Simulation summary

When LaRuRhPt3 (Imma) is calculated with AM05, the electronic DOS in a window of about ±0.4 eV centered on the Fermi energy is 0.973 states/eV per atom. When Co1 H6 K1 Zn1 (P312) is calculated with DFT-PBEsol, the θD from elastic constants is 380.5 K. We ran DFT-r2SCAN on GeSe (P63/mmc) (at 2 GPa) and found that its ΔV/V is -3.236 %. When As2 K2 Sn1 (Ibam) (+1.6% uniaxial strain along [010]) is calculated with DFT-HSE06, the longest K bond length in the first coordination shell is 4.166 angstrom and the average transverse strain is -0.510 %. When C2 F6 Hg2 O6 S2 (P1̄) (at 6 GPa) is calculated with r²SCAN+D3(BJ) (remark: without LO-TO splitting), the maximum zone-center phonon frequency (no LO-TO splitting) is 1269 1/cm. We ran DFT-PBEsol on Zr5Si2C3 (R-3m) and found that its C33 is 304.6 GPa, its C44 is 133.9 GPa, its Poisson's ratio (Hill) is 0.225, its isotropic aggregate VP is 7.383 km/s, its speed of sound (shear waves, polycrystal) is 4.400 km/s and its θD from elastic constants is 585.1 K. When GeS (Pmma) is calculated with r²SCAN+D3(BJ), the formation energy per atom is -0.3 eV/atom. Measurements on GeS (orthorhombic, Pnma) find a formation enthalpy of -69 kJ/mol, or -0.358 eV/atom. We ran BEEF-vdW on B4 Co3 Fe4 Pd1 (Amm2) (+5.4% shear strain between [100] and [010]) and found that its total magnetic moment per atom is 0.9 μ_B/atom. We ran SevenNet-0 (machine-learned potential) on Li3AsO4 (P-43n) and found that its arithmetic mean of the Voigt and Reuss shear moduli is 35.08 GPa, its E_Hill is 88.57 GPa, its C11 is 120.0 GPa, its C12 is 33.23 GPa, its C44 is 30.41 GPa and its Poisson's ratio (Hill) is 0.263. When Co1 Mg1 Sn1 (P4/nmm) is calculated with DFT-PBEsol, the C13 is 57.65 GPa, the C33 is 142.2 GPa, the C44 is 10.21 GPa, the largest single-site spin moment (m_max) is 0.099 μ_B and the Poisson's ratio (Hill) is 0.348. When Ni2 Sc1 Ti1 (P4/mmm) is calculated with RPA@PBEsol (remark: doubtful: it includes the strain energy of another functional's geometry), the formation energy per atom is -0.4 eV/atom. We ran DFT-PBEsol on Ag1 As1 P2 Si2 (Cc) and found that its theoretical band gap is 0.3 eV. When Ir2 Mn1 Zn1 (Fm3̄m) is calculated with DFT-PBEsol (remark: not the ground state), the bulk modulus K is 261 GPa. We ran DFT-PBEsol on Ba1 Mo1 Se3 (Pm3̄m) and found that its lowest zone-center optical phonon frequency (negative if imaginary) is -57.78 1/cm. When chromium nitride (I4/mmm) (-2% biaxial strain in the (110) plane) is calculated with DFT-r2SCAN, the lattice constant a is 2.927 angstrom, the cell parameter along the c axis is 4.061 angstrom, the calculated density is 6.305 g/cm3, the mean nearest-neighbour distance is 2.030 angstrom, the minimum first-shell distance around N is 2.030 angstrom and the longest N bond length in the first coordination shell is 2.096 angstrom. Experimentally, unstrained CrN (fcc, Fm-3m) has a density of 6.12 g/cm³. We ran PET-OMat-S (machine-learned potential) on Pt3 Zn2 (R3̄m) and found that its lowest zone-center optical phonon frequency (negative if imaginary) is 31.29 1/cm. When Ti2Sn (P63/mmc) (+3% uniaxial strain along [11-20]) is calculated with DFT-r2SCAN, the electronic DOS in a window of about ±0.2 eV centered on the Fermi energy is 0.520 states/eV per atom, the strain-induced change in total energy is 8.896 meV/atom and the applied uniaxial stress (σ > 0 for tension) is 5.146 GPa. We ran vdW-DF2 on Cs1 P1 Zn1 (P6̄m2) (-2.4% uniaxial strain along [1-100], other dimensions held) and found that its reciprocal of the direction-averaged inverse hole effective mass is 0.223 mₑ, its strain-induced change in total energy is 4.473 meV/atom and its applied uniaxial stress (σ > 0 for tension) is -2.012 GPa. We ran DFT-r2SCAN on Cd2AsN3 (Cmc21) and found that its reciprocal of the direction-averaged inverse hole effective mass is 1.024 mₑ. We ran r²SCAN+D3(BJ)-ATM on Al4 As1 B2 N4 P1 (Cm) and found that its lowest zone-center optical phonon frequency (negative if imaginary) is 166.2 1/cm, its direction-averaged optical dielectric constant is 6.353 and its polarization-averaged long-wavelength refractive index is 2.521. We ran DFT-PBEsol on Li1 Pt5 (P4/mmm) (on the lattice of Pt5Cu) and found that its C33 is 110.8 GPa, its C44 is 83.12 GPa, its Poisson's ratio (Hill) is 0.300, its isotropic aggregate VP is 3.401 km/s, its speed of sound (shear waves, polycrystal) is 1.818 km/s and its θD from elastic constants is 248.3 K. When Ca1 I2 O6 (C2/c) is calculated with DFT-PBEsol (remark: without LO-TO splitting), the maximum zone-center phonon frequency (no LO-TO splitting) is 762 1/cm. When C5H3Cl2HgI2N (C2/c) is calculated with r²SCAN+D3(BJ), the reciprocal of the direction-averaged inverse hole effective mass is 1.124 mₑ. We ran optB86b-vdW on Li4 N2 Ni1 (Immm) (remark: not the ground state; doubtful: it includes the strain energy of another functional's geometry) and found that its formation energy per atom is -0.4 eV/atom.